Simulation summary

DFT (PBEsol) run on NiPdSi2 (space group Pmn21) (remark: without LO-TO splitting) finished: highest optical phonon frequency at Γ = 435 1/cm
DFT (PBE) run on breithauptite (NiSb) finished: cell parameter a = 3.970 Å, c-axis lattice parameter = 5.167 Å, density ρ = 8.498 g cm⁻³, average nearest-neighbour interatomic distance = 2.607 Å, smallest interatomic separation = 2.583 Å; vs experiment: a = 3.91, c = 5.13 Å (NiAs type), density = 8.1 g/cm³ (breithauptite)
DFT-LDA run on B4P3N (space group Cm) finished: density ρ = 3.150 g cm⁻³, average nearest-neighbour interatomic distance = 1.767 Å, cell parameter a = 11.30 Å, cell parameter along the b axis = 3.020 Å, c-axis lattice parameter = 5.233 Å, ∠(a, c) of the conventional cell = 117.5 deg
WC+SOC run on TaWS4 (space group Pmma), atomically thin sheet, 1L finished: average DOS within approximately ±0.2 eV of the Fermi level = 0.433 states/eV per atom
MS2 run on LaTi3Si4 (space group Pm) finished: average DOS within approximately ±0.4 eV of the Fermi level = 0.592 states/eV per atom
r²SCAN+rVV10 run on Fe3Co2Ni (space group Cmmm), (010) surface, 11.7 Å film (remark: doubtful: it includes the strain energy of another functional's geometry) finished: γ_surf = 2.89 J/m2
DFT-LDA run on NiAs-type CrSb(11-20) surface (space group P6_3/mmc), 6.0-Å-thick slab finished: average DOS within approximately ±0.4 eV of the Fermi level = 0.697 states/eV per atom, spin polarization near EF = 23.64 %, largest atomic spin magnetic moment = 3.822 Bohr magnetons
DFT (PBE) run on Al4N3F3 (space group C2) finished: hole effective mass (harmonic mean over directions) = 1.976 m0, GH = 84.61 GPa, Hill-averaged Young's modulus = 211.0 GPa, νH = 0.247, longitudinal wave speed cL in a polycrystal = 8.572 km s⁻¹
DFT (PBEsol) run on Ag finished: νH = 0.365, longitudinal wave speed cL in a polycrystal = 3.943 km s⁻¹, vt (polycrystal) = 1.819 km s⁻¹, ΘD (elastic) = 239.0 K; vs experiment: Poisson's ratio = 0.367 (293 K, isotropic aggregate), longitudinal speed of sound = 3.6 km/s (isotropic), transverse speed of sound = 1.61 km/s (isotropic), Debye temperature = 215 K (representative value)
PBE+U run on AgMnPO4 (space group P-1), silicon-on-phosphorus substitution (site 1 of 2), on 1 of 4 sublattice sites finished: theoretical width of the largest electronic gap close to EF = 1.451 eV, theoretical E_gap (HOMO-LUMO) = 0.000 eV
DFT (PBE) run on PtAu (space group P4/mmm) finished: volume = 16.7 Å^3/atom
SevenNet-l3i5 (machine-learned potential) run on TiSi(100) surface (space group Cmmm), 7.3-Å-thick slab finished: γ_surf = 1.39 J/m2
EAM (force field) run on FeCoPt2 (space group Pmmm) finished: lowest zone-center optical phonon frequency (negative if imaginary) = 70.33 1/cm
MACE-MPA-0 (machine-learned potential) run on ordered Hf0.5Zr0.5O2(100) surface (space group P2_1), 5.1-Å-thick slab finished: γ_surf = 1.22 J/m2
revPBE+D3(BJ) run on trigonal Se (space group P3_221) finished: conduction-band effective mass = 0.07 m0
DFT-LDA run on α-cristobalite SiO2 (space group P4_12_12), gallium-on-silicon substitution, on 1 of 8 sublattice sites (remark: doubtful: it includes the strain energy of another functional's geometry) finished: substitution energy = 6.04 eV